First-principles data

According to DFT-PBEsol, a neutral Se vacancy in CaLaSe2 (I41/amd) (32-atom cell, from the pure elements) has an energy of formation of 4.6 eV. At the SevenNet-l3i5 (machine-learned potential) level, a neutral In monovacancy in Ga₃InAsSb₃ (Pmm2, #25) (vs. pure elements, 32 atoms/cell) shows an energy of formation of 1.2 eV. According to DFT (LDA), a neutral F interstitial in GaAl3As3Sb (Pmm2) (32-atom cell, from the pure elements) (remark: doubtful: it includes the strain energy of another functional's geometry) has an energy of formation of -3.4 eV. According to DFT-HSE06, neutral antisite Hf on the Rh sublattice (site 1 of 2) in Rh₆NbHf (P4/mmm, #123) (vs. pure elements, 32 atoms/cell) (remark: doubtful: it includes the strain energy of another functional's geometry) has an energy of formation of 0.3 eV. According to DFT-HSE06, a neutral Si-on-Ni antisite in Hf2TiNi4Si4 (Immm) (33-atom cell, from the pure elements) (remark: doubtful: it includes the strain energy of another functional's geometry) has an energy of formation of 1.7 eV. At the optB86b-vdW level, a neutral interstitial O atom in AlGa₂Te₃ (C2/m, #12) (vs. pure elements, 36 atoms/cell) (remark: doubtful: it includes the strain energy of another functional's geometry) shows an energy of formation of -3.5 eV. At the DFT-r2SCAN level, a neutral Sr monovacancy in CoSrGe₂ (R3̄m, #166) (vs. pure elements, 32 atoms/cell) shows an energy of formation of 2.8 eV. According to PET-MAD-S 1.6+D3(BJ) (machine-learned potential), a neutral Li interstitial in Al4As3Sb (P3m1) (64-atom cell, from the pure elements) has an energy of formation of -0.6 eV.